Simulation summary

With rev-vdW-DF2, we obtain for SiN(C(CH3)(NCH3))(CH3) adsorbed on Ir(111) a Bader net charge Q_ads of 1.28 e, a work function shift on adsorption at 1 adsorbate per 1.03 nm² of -2.10 eV and a top harmonic vibrational frequency of the adsorbed species of 3069 cm-1.
With r2SCAN+rVV10, we obtain for Sr(C5Me5)2 adsorbed on α-cristobalite SiO2(101) with 4.9 single silanols per nm² (coverage 0.61 per nm², intact) (remark: at best metastable, as a reacted form is lower in r2SCAN+rVV10) a sum of the net atomic Bader charges over the adsorbate of 0.13 e and a VL shift upon adsorption of 0.25 eV.
With rev-vdW-DF2, we obtain for CH3N(CH3)CH2C(CH2)O adsorbed on Cu(111) a Bader net charge Q_ads of -0.50 e, a work function shift on adsorption at 1 adsorbate per 0.9 nm² of -1.26 eV and a top harmonic vibrational frequency of the adsorbed species of 3086 cm-1.
With rev-vdW-DF2, we obtain for CH3 on acac-precovered Rh(111) (1.9 acac/nm²) (1.57 nm² cell, acac: acetylacetonate) a Bader net charge Q_ads of -0.12 e, a work-function difference between the surface with and without the adsorbate of -0.02 eV and a top harmonic vibrational frequency of the adsorbed species of 3022 cm-1.